Simulation summary

At the PW6B95-D3(BJ)//ωB97X-D3(BJ) level, the gas-phase abstraction Ir(MeCp)(cod) + OH → Ir(cyclo[C(CH2)CHCHCHCH])(cod) + H2O (cod: 1,5-cyclooctadiene) (remark: the same calculation in ωB97M-V missed its lab check on transition metals' reaction enthalpies) shows a ΔH_rxn at 298 K of -110.7 kJ mol⁻¹. According to DFT (r2SCAN), cobalt disilicide [Fm-3m, #225] (fluorite lattice, pulled along [110], free to deform laterally and in shear) (remark: past the first instability in r2SCAN) has a σ_true (tension, ε = 15%) of 30.1 GPa, a σ_true (tension, ε = 16.2%) of 31.1 GPa, a σ_true (tension, ε = 16.9%) of 30.8 GPa, a σ_true (tension, ε = 17.2%) of 30.6 GPa and a σ_true (tension, ε = 17.5%) of 25.1 GPa. According to HISS, C_O in m-hafnium oxide (oxygen site having 3 hafnium neighbours, mean distance 2.08 Å, excess of spin-up over spin-down worth 0 μB at charge +4 and 1 μB at charge +3, charge +3 relaxed to a metastable form) (remark: it has rearranged away from the named sites; the host also self-traps holes; such barriers missed their lab check, and real ones can be far lower) has a classical h⁺ capture barrier (CCD curve crossing, q_initial = +3) of 0.51 eV and a Marcus barrier height for hole trapping at the defect with charge +3 of 0.67 eV. At the r2SCAN+rVV10//rev-vdW-DF2 level, the reaction Mo(C6H6)* + O* → Mo(cyclo[CCHCHCHCHCH])* + OH* on Mo(111) (remark: this method puts whole depositions too far uphill) shows an energy of reaction with all species adsorbed separately of 0.38 eV. According to DFT (r2SCAN), Zn_Zr in monoclinic zirconia [P21/c, #14] (in the q = -2 charge state) has a q_Bader(Zr) averaged over 3 atoms 3.4 Å from the defect center of 2.65 e, a q_Bader(Zr) averaged over 2 atoms 3.5 Å from the defect center of 2.67 e, a net Bader charge of one zirconium atom located 3.6 Å from the centre of the defect of 2.65 e, a net Bader charge of one oxygen atom located 3.6 Å from the centre of the defect of -1.30 e and a net Bader charge of one zirconium atom located 3.8 Å from the centre of the defect of 2.64 e. According to DFT-PBEsol, aluminum [Fm-3m, #225] ([100] tensile test under a steady hydrostatic tensile preload of 2 GPa, otherwise free to deform, stress and strain zeroed after preloading) has a σ_true (tension, ε = 1%) of 0.65 GPa, a σ_true (tension, ε = 2.5%) of 1.62 GPa, a σ_true (tension, ε = 5%) of 3.11 GPa, a σ_true (tension, ε = 7.5%) of 4.45 GPa, a σ_true (tension, ε = 10%) of 5.69 GPa and a σ_true (tension, ε = 12.5%) of 6.79 GPa. According to r2SCAN+rVV10, Fe interstitial inside the layer of free-standing monolayer 2H-MoTe2 (remark: the carrier is lower when delocalised; such values missed their lab check) has a (2-/-) thermodynamic transition level above the valence band edge of 1.97 eV, a (2-/-) thermodynamic transition level below the conduction band edge of -0.80 eV and a (-1/-2) transition level referenced to vacuum of -3.10 eV. According to ωB97M-V//r2SCAN+rVV10, HBr adsorbed on amorphous Si3N4 (NH2: 4.3 nm⁻², NH: 4.3 nm⁻²) (coverage 0.86 per nm², reacted: split into Br (unbound) and H (on N), 1 Br-H bond opened) (remark: not checked against measurements; one small patch, and a learned potential made the glass; the surface is metastable, as it has a lower form; other products may be lower) has an adsorption energy of the reacted state relative to the gas-phase molecule (negative if exothermic) of -1.48 eV. According to binary-encounter-Bethe (BEB) theory on Hartree-Fock orbitals with an ωB97M-V threshold, gaseous Al(OH) (name: hydroxoaluminium) (remark: not checked against measurements) has a total cross section for ionization by electron impact at 10 eV of 0.244 Å², a total cross section for ionization by electron impact at 12 eV of 0.819 Å², a total cross section for ionization by electron impact at 15 eV of 1.64 Å², a total cross section for ionization by electron impact at 20 eV of 2.82 Å², a total cross section for ionization by electron impact at 30 eV of 4.20 Å² and a total cross section for ionization by electron impact at 50 eV of 5.03 Å². According to LAK on r2SCAN geometries, a Ga atom (bonded to 4 O; 3.03 Å from the defect) at interstitial H (charge -1; as H on metal; nearest metals Ga at 1.5 Å, Ga at 3.0 Å, Ga at 3.1 Å, Ga at 3.1 Å and Ga at 3.2 Å) in amorphous Ga2O3 (remark: such values missed their lab check; a learned potential made the glass; usually not the lowest form at this charge) has a ⁷¹Ga QCC (C_Q) of -25.9 MHz. At the ωB97M-V//ωB97X-D3(BJ) level, the dissociation of Se(SH)⁺ into Se⁺ and SH in the gas phase (remark: not checked against measurements; a ground state's spin is unsure) shows a dissociation energy at 0 K of 3.31 eV. According to r2SCAN+rVV10, B-doped rocksalt AlN with 12.5% of the cation sites substituted (cell and ions relaxed to zero stress, single Al42B6N48 SQS cell) has an average AIM (Bader) charge of Al of 2.54 e, an average AIM (Bader) charge of B of 2.26 e and an average AIM (Bader) charge of N of -2.51 e.